Mg3PoO6 [R-3] | DFT (r2SCAN) | me* 0.51 m0
C8H8Cl2N4Zn [Ccce] | r2SCAN+rVV10 | me* 3.40 m0